Calculated properties

Mo<sub>5</sub>Ti<sub>3</sub>Ta in Cm, monoclinic by DFT-r2SCAN -> density 9.220 g/cm³, mean distance to the nearest neighbour 2.665 Å, lattice constant a 9.491 Å, lattice constant b 4.567 Å, lattice constant c 8.183 Å, β of the conventional cell 125.2 °
La<sub>4</sub>Mg<sub>4</sub>N<sub>4</sub>S<sub>3</sub>O in Cm, monoclinic by DFT-r2SCAN -> density 4.453 g/cm³, mean distance to the nearest neighbour 2.201 Å, lattice constant a 12.40 Å, lattice constant b 7.560 Å, lattice constant c 8.870 Å, β of the conventional cell 132.6 °
PtTaNbTe6 in Cm by r2SCAN+rVV10 -> density 8.318 g/cm³, mean distance to the nearest neighbour 2.713 Å, lattice constant a 13.72 Å, lattice constant b 3.586 Å, lattice constant c 11.27 Å, β of the conventional cell 117.3 °
NiAlMoW<sub>5</sub> in Pmm2, orthorhombic by DFT-r2SCAN -> density 15.29 g/cm³, mean distance to the nearest neighbour 2.529 Å, lattice constant a 4.931 Å, lattice constant b 4.942 Å, lattice constant c 4.906 Å, mean distance from Al to its 12 nearest neighbours 2.752 Å
InRh<sub>2</sub>La<sub>2</sub> in Cmce, orthorhombic by DFT-r2SCAN -> density 8.342 g/cm³, mean distance to the nearest neighbour 2.769 Å, lattice constant a 6.102 Å, lattice constant b 10.76 Å, lattice constant c 7.259 Å, mean distance from In to its 4 nearest neighbours 2.714 Å
ordered Cd<sub>0.5</sub>Zn<sub>0.5</sub>Se in Pmn2<sub>1</sub>, orthorhombic by DFT-PBEsol -> density 5.544 g/cm³, mean distance to the nearest neighbour 2.486 Å, lattice constant a 4.125 Å, lattice constant b 8.325 Å, lattice constant c 5.857 Å, mean distance from Cd to its 4 nearest neighbours 2.625 Å
Cs2MgBrCl3 in Immm by DFT-HSE06 -> density 3.350 g/cm³, mean distance to the nearest neighbour 2.830 Å, lattice constant a 5.137 Å, lattice constant b 5.396 Å, lattice constant c 17.03 Å, mean distance from Cl to its nearest neighbour 2.518 Å
PtAl<sub>3</sub>Cu<sub>2</sub>Ti<sub>4</sub> in Amm2, orthorhombic by DFT-PBEsol -> density 6.778 g/cm³, mean distance to the nearest neighbour 2.665 Å, lattice constant a 3.941 Å, lattice constant b 3.941 Å, lattice constant c 18.76 Å, mean distance from Al to its 12 nearest neighbours 2.735 Å